DFT results

Within r²SCAN, tetragonal Cd4Cu in I4/mmm, no. 139 (using the Au4Cu cell parameters) is found to have a mean distance to the nearest neighbour of 2.746 Å and a mean distance from the Cd site to its 12 nearest neighbours of 2.882 Å.

Within r²SCAN, Cs2PdH4 in P42/mnm (+3.6% uniaxial strain along [001], other dimensions held) is found to have a mean distance to the nearest neighbour of 2.084 Å, a shortest distance from H to its first shell of neighbours of 1.649 Å and a longest distance from H to its first shell of neighbours of 1.651 Å.

hexagonal Ti2PtLiIn2 in P-6m2, no. 187 (using the Ti2PtPdIn2 cell parameters) was studied in r²SCAN, where its mean distance to the nearest neighbour equals 2.703 Å and its mean distance from the Li site to its 11 nearest neighbours equals 2.886 Å.

MgCd3Hg2Te6 in P3m1 (+3.6% uniaxial strain along [1-100], other dimensions held) was studied in r²SCAN, where its mean distance to the nearest neighbour equals 2.861 Å, its shortest distance from Hg to its first shell of neighbours equals 2.870 Å and its longest distance from Hg to its first shell of neighbours equals 2.894 Å.

Sc2GaN3 in P2/m (on the lattice of Sc2AlN3) was studied in GGA-PBEsol, where its mean distance to the nearest neighbour equals 2.148 Å and its mean distance from the Ga site to its 6 nearest neighbours equals 2.168 Å.

Within r²SCAN, orthorhombic MnNiIrPt in Pmmm, no. 47 (using the VNiIrPt cell parameters) is found to have a mean distance to the nearest neighbour of 2.607 Å and a mean distance from the Mn site to its 12 nearest neighbours of 2.658 Å.

Within r²SCAN, orthorhombic HfTaTi2N4 in Cmmm, no. 65 (using the HfZrTi2N4 cell parameters) is found to have a mean distance to the nearest neighbour of 2.200 Å and a mean distance from the Ta site to its 6 nearest neighbours of 2.196 Å.

orthorhombic SrSiN2 in Cmce, no. 64 (using the BaSiN2 cell parameters) was studied in HSE, where its mean distance to the nearest neighbour equals 2.001 Å and its mean distance from the Sr site to its 6 nearest neighbours equals 2.858 Å.

Within r²SCAN, tetragonal Rb2CdGeS4 in I-4, no. 82 (using the K2CdGeS4 cell parameters) is found to have a mean distance to the nearest neighbour of 2.511 Å and a mean distance from the Rb site to its first shell of neighbours of 3.381 Å.

Within r²SCAN, monoclinic TiRhCu in C2/c, no. 15 (+4.5% (010) biaxial strain, out-of-plane dimension fixed) is found to have a mean distance to the nearest neighbour of 2.588 Å, a shortest distance from Rh to its first shell of neighbours of 2.570 Å and a longest distance from Rh to its first shell of neighbours of 3.128 Å.

tetragonal K2ScH5 in P4/mmm, no. 123 (using the K2AlH5 cell parameters) was studied in r²SCAN, where its mean distance to the nearest neighbour equals 2.110 Å and its mean distance from the Sc site to its 6 nearest neighbours equals 1.898 Å.

Within HSE, hexagonal LiVTe2 in P6_3/mmc, no. 194 (+2% (0001) biaxial strain, out-of-plane dimension fixed) is found to have a mean distance to the nearest neighbour of 2.767 Å, a shortest distance from Te to its first shell of neighbours of 2.711 Å and a longest distance from Te to its first shell of neighbours of 2.935 Å.

Within r2SCAN+rVV10, trigonal Mo2SSe2Te in P3m1, no. 156 (using the Hf2SSe2Te cell parameters) is found to have a mean distance to the nearest neighbour of 2.591 Å and a mean distance from the Mo site to its first shell of neighbours of 2.551 Å.

hexagonal Mo3AsP2 in P-6m2, no. 187 (using the Ta3AsP2 cell parameters) was studied in r²SCAN, where its mean distance to the nearest neighbour equals 2.540 Å and its mean distance from the Mo site to its 6 nearest neighbours equals 2.561 Å.

Within HSE, tetragonal CsNaHgSe2 in I-4m2, no. 119 (using the CsNaHgTe2 cell parameters) is found to have a mean distance to the nearest neighbour of 3.115 Å and a mean distance from the Se site to its 4 nearest neighbours of 2.843 Å.

rock salt yttrium(III) nitride (uniaxial [001] strain of +3%, laterally clamped) was studied in HSE, where its mean distance to the nearest neighbour equals 2.441 Å, its shortest distance from N to its first shell of neighbours equals 2.441 Å and its longest distance from N to its first shell of neighbours equals 2.514 Å.

orthorhombic FrRb3I4 in Cmmm, no. 65 (using the FrK3I4 cell parameters) was studied in r²SCAN, where its mean distance to the nearest neighbour equals 3.612 Å and its mean distance from the Rb site to its 6 nearest neighbours equals 3.631 Å.

tetragonal YCu2GeAs in I4mm, no. 107 (using the YRu2GeAs cell parameters) was studied in r²SCAN, where its mean distance to the nearest neighbour equals 2.573 Å and its mean distance from the Cu site to its 4 nearest neighbours equals 2.445 Å.

Within r²SCAN, tetragonal Ca2ZnSnN in P4/mmm, no. 123 (using the Ca2MgSnN cell parameters) is found to have a mean distance to the nearest neighbour of 2.491 Å and a mean distance from the Zn site to its 2 nearest neighbours of 2.064 Å.

monoclinic tungstia in P2_1/c, no. 14 (+2.4% [001]/[010] shear strain) was studied in r²SCAN (remark: doubtful: two programs disagree under PBEsol), where its mean distance to the nearest neighbour equals 1.788 Å, its shortest distance from O to its first shell of neighbours equals 1.751 Å and its longest distance from O to its first shell of neighbours equals 2.019 Å.

RbNaTeCl6 in P312 (on the lattice of RbNaTeBr6) was studied in r²SCAN, where its mean distance to the nearest neighbour equals 2.726 Å and its mean distance from the Cl site to its 2 nearest neighbours equals 2.759 Å.

tetragonal BeAg2GeS4 in I-4, no. 82 (+2.25% [110]/[001] shear strain) was studied in r²SCAN, where its mean distance to the nearest neighbour equals 2.236 Å, its shortest distance from S to its first shell of neighbours equals 2.108 Å and its longest distance from S to its first shell of neighbours equals 2.578 Å.

Within r²SCAN, tetragonal In5PAs4 in I-4m2, no. 119 (+2.4% (001) biaxial strain, out-of-plane dimension fixed) is found to have a mean distance to the nearest neighbour of 2.664 Å, a shortest distance from In to its first shell of neighbours of 2.626 Å and a longest distance from In to its first shell of neighbours of 2.682 Å.

Within HSE, AlSb in P42/mnm (on the lattice of GaSb) is found to have a mean distance to the nearest neighbour of 2.648 Å and a mean distance from the Al site to its 4 nearest neighbours of 2.666 Å.